When Ge2SnC2 in C2/m, no. 12 is calculated with PET-OMAD-S (machine-learned potential) (remark: doubtful: it relaxed to a cell whose proportions differ from the given one's by over 8%), the lowest optical phonon at the zone centre (negative if imaginary) is 45.81 cm⁻¹.
When YAgCuCd in F-43m, no. 216 is calculated with PBEsol, the lowest optical phonon at the zone centre (negative if imaginary) is 86.05 cm⁻¹, the reflectance at 589 nm is 63.84 %, the refractive index at 589 nm is 1.073, the extinction coefficient at 589 nm is 2.751, the refractive index at 193 nm is 0.909 and the extinction coefficient at 193 nm is 1.964.
We ran MACE-MPA-0 (machine-learned potential) on Sc3SiCP2N in Pm, no. 6 and found that its lowest optical phonon at the zone centre (negative if imaginary) is 101.0 cm⁻¹.
We ran HSE06+D3(BJ) on C2N4O4S3 in C2/c, no. 15 (at 4.5 GPa) and found that its lowest optical phonon at the zone centre (negative if imaginary) is 60.23 cm⁻¹.